We ran rev-vdW-DF2 on Bi2In2S5O in P1 (remark: doubtful: it includes the strain energy of another functional's geometry) and found that its enthalpy of mixing ΔH_mix from the R-3 end members BiInO3 and BiInS3 is 31.74 meV per atom. When Ag2Rb2SeTe in P-6m2 (-3% biaxial strain in (10-10), no Poisson relaxation) is calculated with vdW-DF3-opt2 (remark: without LO-TO splitting), the highest optical phonon frequency at Γ is 182 cm⁻¹. We ran PET-OMat-S (machine-learned potential) on BeOsSn in I4mm and found that its C44 is 93.72 GPa, its Voigt-Reuss-Hill Poisson ratio ν_VRH is 0.234, its longitudinal acoustic velocity (polycrystalline average) is 4.720 km s⁻¹, its speed of sound (shear waves, polycrystal) is 2.783 km s⁻¹ and its Debye temperature ΘD from the average sound velocity is 374.4 K. We ran HSE06 on AlGa2P2As in Imm2 (ε_biax = +3% in the (010) plane) and found that its theoretical Eg^dir is 2.045 eV. When AlBAs2 in P-4m2 is calculated with PBEsol, the volume is 18.0 Å^3/atom. When indium pyrosilicate in C2/m is calculated with evGW0@r2SCAN, the theoretical Eg^dir is 5.646 eV. When Mg2CdSc6In3 in C2/m (+2.4% biaxial strain in the (100) plane) is calculated with AM05, the DOS near EF (about ±0.4 eV) is 0.916 states/eV per atom. When PtZrHfN in P-6m2 is calculated with r²SCAN, the DOS near EF (about ±0.2 eV) is 0.705 states/eV per atom. We ran HSE12s on dimanganese nitride in P6_3/mmc and found that its DOS near EF (about ±0.2 eV) is 0.318 states/eV per atom. When Bi3SbSe6 in R3m is calculated with DD-r2SCANH+SOC (remark: doubtful: the gap is so narrow that the bands may be crossed or inverted), the theoretical Eg^dir is 0.115 eV. When MoGeSi in Cmmm is calculated with LDA, the volume is 13.8 Å^3/atom. We ran PBEsol on HfSc2Se4 in Cmmm and found that its Debye temperature ΘD from the average sound velocity is 315.9 K. We ran LDA on Ga4PBi3 in R3m (remark: doubtful: it includes the strain energy of another functional's geometry) and found that its ΔEf is 0.03 eV per atom. When B2PSb in R3m is calculated with r²SCAN, the frequency of the lowest Γ-point optical mode (negative values denote imaginary frequencies) is 156.3 cm⁻¹, the isotropic average of the lattice thermal conductivity tensor at 300 K is 148.1 W m⁻¹ K⁻¹, the κ_lat ⊥ c at 300 K is 162.2 W m⁻¹ K⁻¹, the κL along the c axis at 300 K is 119.9 W m⁻¹ K⁻¹ and the directionally averaged lattice thermal conductivity at 300 K without isotope scattering is 180.1 W m⁻¹ K⁻¹. When CdZn7S6Se2 in P3m1 is calculated with LDA (remark: doubtful: it includes the strain energy of another functional's geometry), the ΔEf is -0.79 eV per atom. We ran optB88-vdW on InNaTe2 in I-42d (remark: without LO-TO splitting) and found that its highest optical phonon frequency at Γ is 181 cm⁻¹.